formula, symmetry, system, theory, remark, formation energy [eV/atom]
Ba2Sr3CdO6, Pmm2, -, PBE+D3, -, -2.65
Zr4Ni2N, Fd-3m, -, PBEsol, -, -0.87
Sn5GeSi2, Cm, -, SevenNet-l3i5 (machine-learned potential), -, 0.10
CrMoAs2I2, -, 2D sheet, MACE-MPA-0 (machine-learned potential), "doubtful: the cells may differ in a second way, such as a distortion that only some of them made, so their differences needn't come from the stated change", -0.02
Sc4Ti3O12, R-3, -, PBE, -, -3.25
BiSbSe2S, R3m, -, PET-OMat-S+D3(BJ) (machine-learned potential), -, -0.34
BiAs3SeTe5, Cm, -, PET-MAD-S 1.6+D3(BJ) (machine-learned potential), -, -0.06
Ga3Te2S, -, sheet, revPBE, doubtful: it includes the strain energy of another functional's geometry, -0.45